First-principles data

When the reaction Mo(MeCp)(CO)2(NO) → Mo(MeCp)(CO)2(NO)* (between the inhibitors; Mo(MeCp)(CO)2(NO) = dicarbonyl(methylcyclopentadienyl)(nitrosyl)molybdenum) at a full inhibitor layer of butanethiol (bound by BuSH → C4H9S* + ½ H2; 5.9 per nm²), less one molecule per cell, on bare Mo(110) (1.54 nm² cell) is calculated with optB88-vdW//r2SCAN+rVV10 (remark: not checked against measurements; other bonds change too; the inhibitors move aside, over an unknown barrier), the energy of the adsorbed products relative to the separated reactants is -1.54 eV.

When the reaction CH3CH2CHC* → CH3CHCHC* + H* on Ru(10-15) is calculated with RPBE//rev-vdW-DF2 (remark: not checked against measurements), the ΔrE for separately adsorbed species is -0.49 eV.